{"formula": "amorphous SiO2 with 4.1 Si-CH3 per nm²", "case": "surface O atom (bonded to 2 Si; 4.0 Å below the adsorbate-free surface's top heavy atom) beside reacted Hf(OiPr)4 (split into C9H21HfO3 (on O) and C3H7O (on Si)), coverage 0.34 per nm²", "xc": "r²SCAN+rVV10", "remark": "one small patch, and a learned potential made the glass; other products may be lower", "shortest O-Si bond distance [angstrom]": 1.61, "d_max(O–Si) [angstrom]": 1.62}